First-principles data

polar orthorhombic (Pca21) HfO2 with Mg on 3.12% of the cation sites and compensating vacancies on 1.56% of the O sites, (111) film at +1% biaxial strain, one quasi-random Hf31MgO63 cell
functional: r2SCAN+rVV10
effective number of nearest neighbors of Mg: 5.5
average bond length of Mg: 2.115 Å
effective number of nearest neighbors of Hf: 6.7
average bond length of Hf: 2.134 Å
effective number of nearest neighbors of O: 3.4
average bond length of O: 2.133 Å

polar orthorhombic (Pca21) ZrO2 with Mg on 3.12% of the cation sites and compensating vacancies on 1.56% of the O sites, clamped to the polar phase's (001) plane at -1% biaxial strain, in its own lowest orientation, one quasi-random Zr31MgO63 cell
functional: r2SCAN+rVV10
effective number of nearest neighbors of Mg: 5.6
average bond length of Mg: 2.105 Å
effective number of nearest neighbors of Zr: 6.7
average bond length of Zr: 2.135 Å
effective number of nearest neighbors of O: 3.4
average bond length of O: 2.134 Å

Mg-doped tetragonal (P42/nmc) Hf0.5Zr0.5O2 with Mg on 3.12% of cation sites and compensating vacancies on 1.56% of O sites, εxx = εyy = -3% referred to the polar phase's (111) plane, this phase's own lowest-energy orientation, one SQS realization, Zr16Hf15MgO63
functional: r2SCAN+rVV10
remark: the tetragonal cell is distorted, and is tetragonal only on average
effective number of nearest neighbors of Mg: 4.5
average bond length of Mg: 2.040 Å
effective number of nearest neighbors of Hf: 6.3
average bond length of Hf: 2.113 Å
effective number of nearest neighbors of Zr: 6.4
average bond length of Zr: 2.136 Å

Mg-doped tetragonal (P42/nmc) ZrO2 with Mg on 6.25% of cation sites and compensating vacancies on 3.12% of O sites, εxx = εyy = +2% referred to the polar phase's (111) plane, this phase's own lowest-energy orientation, one SQS realization, Zr30Mg2O62
functional: r2SCAN+rVV10
remark: the tetragonal cell is distorted, and is tetragonal only on average
effective number of nearest neighbors of Mg: 4.7
average bond length of Mg: 2.050 Å
effective number of nearest neighbors of Zr: 6.6
average bond length of Zr: 2.153 Å
effective number of nearest neighbors of O: 3.4
average bond length of O: 2.151 Å